First-principles data

YRu3AlSn (P63/mmc), +2.4% isotropic strain within the (0001) plane / r²SCAN / volume: 18.7 Å³ per atom
Nb2GaAl3 (R-3m) / AM05 / volume: 15.4 Å³ per atom
C4H12F4O2Te2Sn2 (P-1) / r²SCAN+D3(BJ) / volume: 12.5 Å³ per atom
Ga5AlN2As4 (Cm), uniaxially strained by -1.5% along [001] / r²SCAN / volume: 18.2 Å³ per atom
MgBeMn2Te4 (R3m) / MACE-MPA-0 (machine-learned potential) (remark: not the ground state) / volume: 30.8 Å³ per atom
CaAu4In2 (I4/mmm), -1% isotropic strain within the (100) plane / r²SCAN / volume: 20.6 Å³ per atom
HfNb3O8 (R-3m), -2% biaxial strain in the (0001) plane / r²SCAN / volume: 10.3 Å³ per atom
LiNdSe2 (R-3m) / r²SCAN / volume: 24.8 Å³ per atom
CeNiCd (P-62m) / MACE-MPA-0 (machine-learned potential) / volume: 21.0 Å³ per atom
Hg5ZnSTe5 (P3m1) / PET-OMAD-S (machine-learned potential) / volume: 31.9 Å³ per atom
Mg2HgSe2Te (Cm) / PET-MAD-S 1.6 (machine-learned potential) / volume: 29.6 Å³ per atom
Cu4Al5 (P-1) / BEEF-vdW / volume: 14.2 Å³ per atom
CrV2WN4 (P-6m2), uniaxially strained by +3% along [0001] / LDA / volume: 8.8 Å³ per atom
Sc4CdCu2Zn (R-3m), +0.75% isotropic strain within the (0001) plane / r²SCAN / volume: 18.8 Å³ per atom
Bi3SbS2Te4 (R3m) / r²SCAN+D3(BJ) / volume: 31.1 Å³ per atom
germanium ditelluride (GeTe2) (P21/c) / rev-vdW-DF2 / volume: 31.6 Å³ per atom
Mn3Co5Pt2 (P3m1) / GGA-PBEsol (remark: doubtful) / volume: 11.4 Å³ per atom
HfZr2Ru4Ge4 (Immm) / r²SCAN+rVV10 / volume: 16.3 Å³ per atom
Zr3Se (Cmcm), uniaxially strained by +1.5% along [010] / HSE06 / volume: 20.7 Å³ per atom
ordered Hf0.25Ti0.75O2 (R-3m) / GGA-PBEsol / volume: 9.5 Å³ per atom
Mg3Pt3Ga2 (Immm) / PET-OMat-S (machine-learned potential) / volume: 16.1 Å³ per atom
LaRuMnSi2 (I-4m2) / PET-OMat-S (machine-learned potential) / volume: 17.6 Å³ per atom
In2GaAlN4 (Amm2), uniaxially strained by +1% along [100] / GGA-PBEsol / volume: 13.1 Å³ per atom
CuBiTe3 (Cmc21) / vdW-DF3-opt2 / volume: 32.2 Å³ per atom